Calculated properties

r2SCAN+rVV10 gives one H2O molecule in normal-density amorphous SiO₂ generated by bond switching (at the bottleneck of one simulation cell, centered 2.47 Å from the nearest atom of the unperturbed glass, shortest guest–host contact H···O 1.75 Å) (remark: the glass is a bond-switching model; a lower path may be missing) a hop length of 2.4 angstrom, a Δr_max of the glass atoms (initial to final state of the jump) of 0.2 angstrom, a single-hop migration barrier from the shallower site (coarser settings) of 0.06 eV and a single-jump Ea from the more stable side (coarser settings) of 0.23 eV.
r2SCAN+rVV10 predicts that one NO molecule in hydrogen-free silicon oxycarbide glass with 9 atomic percent carbon (simulated as Si₄₂C₁₀O₆₄) (at the migration bottleneck of one glass model, inside a ring with 10 Si, 1 C and 9 O members, centred 2.35 Å from the nearest atom before gas insertion, tightest contact 2.46 Å from guest N to host O) (remark: the glass is a bond-switching model; the search can miss sites where the gas takes an electron or reacts) has a hop length of 5.2 angstrom, a Δr_max of the glass atoms (initial to final state of the jump) of 0.1 angstrom, a single-hop migration barrier from the shallower site (coarser settings) of 0.57 eV and a single-jump Ea from the more stable side (coarser settings) of 0.63 eV.
r2SCAN+rVV10 gives one CO molecule in Si₄O₅N₂ (amorphous) (bottleneck site of one cell, centred 2.05 Å from the nearest atom of the original gas-free glass, encircled by 6 Si, 3 N and 3 O ring atoms, nearest contact oxygen to oxygen at 2.47 Å) (remark: a learned potential made the glass; for the intact gas, which may also react with the glass) a hop length of 4.1 angstrom, a Δr_max of the glass atoms (initial to final state of the jump) of 0.6 angstrom, a single-hop migration barrier from the shallower site (coarser settings) of 0.11 eV and a single-jump Ea from the more stable side (coarser settings) of 1.18 eV.
r2SCAN+rVV10 gives one Cl2 molecule in borophosphosilicate glass with three B and two P to 14 Si (modelled as Si28B6P4O75) (at one cell's bottleneck, in a ring of 6 Si, 1 B, 1 P and 8 O atoms, centred 1.83 Å from the nearest atom of the undisturbed glass, closest contact Cl to O 2.69 Å) (remark: the glass is a bond-switching model; a lower path may be missing) a hop length of 3.3 angstrom, a Δr_max of the glass atoms (initial to final state of the jump) of 1.1 angstrom, a single-hop migration barrier from the shallower site (coarser settings) of 0.18 eV and a single-jump Ea from the more stable side (coarser settings) of 1.75 eV.
r2SCAN+rVV10 predicts that one H2O molecule in amorphous SiO₂ containing one OH for every six silicon atoms (simulated as Si₃₆O₇₅H₆) (at the bottleneck of one simulation cell, centered 2.34 Å from the nearest atom of the unperturbed glass, shortest guest–host contact H···O 2.34 Å) (remark: the glass is a bond-switching model; a lower path may be missing) has a hop length of 3.2 angstrom, a Δr_max of the glass atoms (initial to final state of the jump) of 0.7 angstrom, a single-hop migration barrier from the shallower site (coarser settings) of 0.27 eV and a single-jump Ea from the more stable side (coarser settings) of 0.32 eV.
r2SCAN+rVV10 predicts that one Kr atom in organosilicate glass (SiCOH) in porous form (methyl:Si = 2:3, cell formula Si₂₇C₁₈O₄₅H₅₄) (at the bottleneck of one simulation cell, centered 2.69 Å from the nearest atom of the unperturbed glass, shortest guest–host contact Kr···H 2.78 Å) (remark: the glass is a bond-switching model) has a hop length of 4.3 angstrom, a Δr_max of the glass atoms (initial to final state of the jump) of 0.6 angstrom, a single-hop migration barrier from the shallower site (coarser settings) of 0.08 eV and a single-jump Ea from the more stable side (coarser settings) of 0.11 eV.
r2SCAN+rVV10 predicts that one H2O molecule in organosilicate glass (SiCOH) with one methyl group to each Si (modelled as Si22C22O33H66) (at one cell's bottleneck, centred 1.9 Å from the nearest atom of the undisturbed glass, closest contact H to H 1.97 Å) (remark: the glass is a bond-switching model; a lower path may be missing) has a hop length of 1.6 angstrom, a Δr_max of the glass atoms (initial to final state of the jump) of 0.4 angstrom, a single-hop migration barrier from the shallower site (coarser settings) of 0.03 eV and a single-jump Ea from the more stable side (coarser settings) of 0.04 eV.
r2SCAN+rVV10 gives one CO molecule in a-SiC:H with 42 at.% H (modeled as Si₄₀C₄₄H₆₀) (one supercell's bottleneck, ring window of 9 Si + 9 C atoms, centered 1.53 Å from the nearest atom of the guest-free host, minimum contact distance d(C–H) = 1.86 Å) (remark: the glass is a bond-switching model; for the intact gas, which may also react with the glass; a lower path may be missing) a hop length of 7.6 angstrom, a Δr_max of the glass atoms (initial to final state of the jump) of 0.2 angstrom, a single-hop migration barrier from the shallower site (coarser settings) of 1.69 eV and a single-jump Ea from the more stable side (coarser settings) of 1.89 eV.
r2SCAN+rVV10 predicts that one NH3 molecule in amorphous SiOCN with 11% H (modelled as Si40O40N18C10H14) (at one cell's bottleneck, in a ring of 10 Si, 4 C and 6 O atoms, centred 1.13 Å from the nearest atom of the undisturbed glass, closest contact H to H 1.95 Å) (remark: the glass is a bond-switching model) has a hop length of 4.4 angstrom, a Δr_max of the glass atoms (initial to final state of the jump) of 0.5 angstrom, a single-hop migration barrier from the shallower site (coarser settings) of 0.78 eV and a single-jump Ea from the more stable side (coarser settings) of 0.85 eV.
r2SCAN+rVV10 gives one CH4 molecule in organosilicate glass (SiCOH) with CH3/Si = 1/3 (Si₃₀C₁₀O₅₅H₃₀ model) (bottleneck of one cell, d(center–nearest atom) = 1.16 Å in the unperturbed host, guest–host d_min = 2.15 Å for H···H) (remark: the glass is a bond-switching model) a hop length of 6.1 angstrom, a Δr_max of the glass atoms (initial to final state of the jump) of 2.1 angstrom, a single-hop migration barrier from the shallower site (coarser settings) of 0.27 eV and a single-jump Ea from the more stable side (coarser settings) of 0.94 eV.
r2SCAN+rVV10 predicts that one H2 molecule in amorphous Si₂₈B₂₄N₅₄C₈H₁₀ cell representing SiBCN with 8 at.% H (at the migration bottleneck of one glass model, inside a ring with 4 Si, 3 B and 7 N members, centred 1.89 Å from the nearest atom before gas insertion, tightest contact 1.93 Å from guest H to host N) (remark: the glass is a bond-switching model; for the intact gas, which may also react with the glass) has a hop length of 6.3 angstrom, a Δr_max of the glass atoms (initial to final state of the jump) of 0.2 angstrom, a single-hop migration barrier from the shallower site (coarser settings) of 1.08 eV and a single-jump Ea from the more stable side (coarser settings) of 1.12 eV.
r2SCAN+rVV10 gives one NH3 molecule in amorphous hydrogenated silicon carbonitride (a-SiCN:H) containing 21 at.% hydrogen (Si₄₆N₃₂C₂₆H₂₈ model) (at the diffusion bottleneck of one model cell, within a ring of 7 silicon, 5 carbon and 2 nitrogen atoms, centred 1.05 Å from the nearest atom of the undistorted glass, with a closest contact of 1.61 Å between H and H) (remark: the glass is a bond-switching model; for the intact gas, which may also react with the glass; one of the path's saddles is unconfirmed, so the barrier may be too low; a lower path may be missing) a hop length of 2.5 angstrom, a Δr_max of the glass atoms (initial to final state of the jump) of 2.5 angstrom, a single-hop migration barrier from the shallower site (coarser settings) of 0.58 eV and a single-jump Ea from the more stable side (coarser settings) of 1.51 eV.
r2SCAN+rVV10 predicts that one HF molecule in hydrogenated amorphous silicon nitride (a-SiN:H, 20 at.% H, Si₄₄N₆₂H₂₆ supercell) (bottleneck geometry for a single cell: centre to nearest atom of the empty glass 1.58 Å, ring composition 9 Si and 9 N, shortest guest–glass separation H···N 1.40 Å) (remark: the glass is a bond-switching model; for the intact gas, which may also react with the glass) has a hop length of 3.7 angstrom, a Δr_max of the glass atoms (initial to final state of the jump) of 1.2 angstrom, a single-hop migration barrier from the shallower site (coarser settings) of 0.12 eV and a single-jump Ea from the more stable side (coarser settings) of 0.52 eV.
r2SCAN+rVV10 gives one Ar atom in a-BN with sp² hybridization (in one cell's bottleneck window, ringed by 6 boron and 6 nitrogen atoms, centered 1.79 Å from the nearest atom of the unperturbed matrix, closest approach 2.42 Å between argon and boron) (remark: the glass is a bond-switching model) a hop length of 4.4 angstrom, a Δr_max of the glass atoms (initial to final state of the jump) of 0.5 angstrom, a single-hop migration barrier from the shallower site (coarser settings) of 1.06 eV and a single-jump Ea from the more stable side (coarser settings) of 4.55 eV.
r2SCAN+rVV10 predicts that one Ne atom in HfO₂ (amorphous) (bottleneck geometry for a single cell: centre to nearest atom of the empty glass 1.47 Å, ring composition 4 Hf and 4 O, shortest guest–glass separation Ne···O 2.12 Å) (remark: a learned potential made the glass; bonds of the glass change) has a hop length of 3.6 angstrom, a Δr_max of the glass atoms (initial to final state of the jump) of 0.3 angstrom, a single-hop migration barrier from the shallower site (coarser settings) of 1.19 eV and a single-jump Ea from the more stable side (coarser settings) of 1.33 eV.
r2SCAN+rVV10 predicts that one Kr atom in hydrogenated amorphous silicon carbonitride (SiCN:H) with 39% H (modelled as Si36N22C28H54) (at one cell's bottleneck, centred 1.69 Å from the nearest atom of the undisturbed glass, closest contact Kr to H 2.72 Å) (remark: the glass is a bond-switching model) has a hop length of 7.9 angstrom, a Δr_max of the glass atoms (initial to final state of the jump) of 0.1 angstrom, a single-hop migration barrier from the shallower site (coarser settings) of 0.59 eV and a single-jump Ea from the more stable side (coarser settings) of 0.60 eV.